a Se vacancy with added 2 F near the interface of amorphous HfO2 on monolayer WSe2, 1.6 Å into the monolayer WSe2 from interface 1 by HISS (remark: one site in one model; the same calculation in HSE06 missed its lab check) → ε(0/-1) − E_VBM (monolayer WSe₂) 0.93 eV, ε(-1/-2) − E_VBM (monolayer WSe₂) 1.71 eV